Calculated properties

We ran HSE on substitutional Ti on the Si site complexed with substitutional Be on the Si site (TiSi–BeSi) in 4H-carborundum (4H polytype, charge -1, spin 1/2, on the hexagonal site of Si and the quasi-cubic site of Si, about C1 symmetry, nucleus: Be with 3 C at 1.82 to 1.84 Å, part of the defect, 2.25 Å from the atom with the most spin) and found that its smallest-magnitude principal ⁹Be hyperfine value is 0.47 MHz, its intermediate-magnitude principal ⁹Be hyperfine value is 4.96 MHz and its principal hyperfine value of Be-9, largest in magnitude is 5.09 MHz.